First-principles data

- HfO2 (Pca21), Ti on Hf's site next to interstitial H, charge -2, spin 1/2, about C1 symmetry, nucleus: Ti with 7 O at 2.08 to 2.47 Å, part of the defect and with the most spin: r2SCAN on HSE06 geometries (remark: transition-metal guests' couplings missed their lab check; the electron may be partly the host's own; the orbital term is left out, and may be large; in a test radical the isotropic part was over 25% off the all-electron value) dipolar hyperfine constant T for ⁴⁷Ti (A∥ = a_iso + 2T) 15.8 MHz
- wurtzite aluminum nitride (P6_3mc, #186), defect pair of hafnium substituting for aluminum and titanium substituting for aluminum (Hf_Al–Ti_Al), charge -1, spin 3/2, about C1 symmetry, nucleus: Ti with 4 N at 2.07 to 2.18 Å, part of the defect and with the most spin: PBEsol on HSE06 geometries (remark: transition-metal guests' couplings missed their lab check; the ground state is unsure; the orbital term is left out, and may be large) dipolar hyperfine constant T for ⁴⁷Ti (A∥ = a_iso + 2T) -3.72 MHz